DFT results

Task: estimate the GGA-PBEsol result for a slab cut parallel to the (100) plane of Cu-Al compound CuAl₈ (about 8 Å thick ({110} on the underlying cubic axes), with Ti for the outermost Al).
Answer: work function 3.7 eV

Q: What does TM give for the (1 0 1) surface plane of Ta-Nb-Al compound Ta₂NbAl₂ (P4/mbm, No. 127) (12.4 Å film)?
A: The work function is 3.9 eV.